Computed values

Compound	Case	Theory	Remark	Result
non-crystalline In–Ga–Zn oxide with [In]:[Ga]:[Zn] = 1:3:6	O vacancy holding one H (charge 0; as H on metal; the missing O was bonded to 4 Zn; nearest metals Zn at 2.0 Å, Zn at 2.0 Å, Zn at 2.0 Å, Zn at 2.2 Å and Zn at 3.2 Å)	LAK on r2SCAN geometries	not checked against measurements; a learned potential made the glass; it may ionize in a larger cell; this form is never the stable one in HSE06	standard deviation of the whole ESR pattern from In, Ga and H hyperfine splittings 2.8 mT; standard deviation of the whole ESR pattern from In, Ga and H hyperfine splittings (without the nucleus that adds most) 2.0 mT; participation ratio of the spin (as a share of a cell of about 150 atoms) 0.048
amorphous Ga-Zn oxide (Ga:Zn = 5:1)	O vacancy (charge +1; the missing O was bonded to 3 Ga; nearest metals Ga at 1.6 Å, Ga at 2.0 Å, Ga at 2.1 Å, Zn at 3.1 Å and Ga at 3.1 Å)	HSE06 on r2SCAN geometries	not checked against measurements; a learned potential made the glass; this form is never the stable one in HSE06	standard deviation of the whole ESR pattern from In, Ga and H hyperfine splittings 131.7 mT; standard deviation of the whole ESR pattern from In, Ga and H hyperfine splittings (without the nucleus that adds most) 6.9 mT; participation ratio of the spin (as a share of a cell of about 170 atoms) 0.024
amorphous Ga-Zn oxide (Ga:Zn = 1:5)	O vacancy (charge +1; the missing O was bonded to 2 Ga and 1 Zn; nearest metals Ga at 1.6 Å, Ga at 1.9 Å, Zn at 2.2 Å, Zn at 3.0 Å and Zn at 3.4 Å)	HSE06 on r2SCAN geometries	not checked against measurements; a learned potential made the glass; the structure isn't a minimum in HSE06; this form is never the stable one in HSE06	standard deviation of the whole ESR pattern from In, Ga and H hyperfine splittings 45.1 mT; standard deviation of the whole ESR pattern from In, Ga and H hyperfine splittings (without the nucleus that adds most) 10.5 mT; participation ratio of the spin (as a share of a cell of about 150 atoms) 0.057
amorphous In-Ga-Zn oxide (In:Ga:Zn = 1:3:2)	O vacancy (charge +1; the missing O was bonded to 1 In and 2 Zn; nearest metals In at 2.0 Å, Zn at 2.0 Å, Zn at 2.5 Å, In at 3.4 Å and In at 3.4 Å)	LAK on r2SCAN geometries	not checked against measurements; a learned potential made the glass; this form is never the stable one in HSE06	standard deviation of the whole ESR pattern from In, Ga and H hyperfine splittings 322.4 mT; standard deviation of the whole ESR pattern from In, Ga and H hyperfine splittings (without the nucleus that adds most) 7.5 mT; participation ratio of the spin (as a share of a cell of about 170 atoms) 0.046